DFT results

Crystal & System & Functional & Remark & Result \\
\hline
bare monoclinic ZrO2(-111) & C atom (in C3H9Si; bonded to 3 H and Si; one of 3 alike) of reacted SiHMe3 (split into C3H9Si (on O) and H (on Zr)), coverage 0.75 per nm² & HSE06 ΔSCF on r2SCAN+rVV10 geometries & not checked against measurements; other products may be lower & core-level C 1s binding-energy shift (relative to C bonded to 3 H and Si in gaseous SiHMe3) -0.64 eV \\
amorphous SiO2 with 4.1 OH per nm² & C atom (in a molecule with no bond to the surface; bonded to 3 H and C) of intact adsorbed EtOH, coverage 0.69 per nm² & HSE06 ΔSCF on r2SCAN+rVV10 geometries & not checked against measurements; one small patch, and a learned potential made the glass; the surface is metastable, as it has a lower form & core-level C 1s binding-energy shift (relative to C bonded to 3 H and C in gaseous EtOH) -0.46 eV \\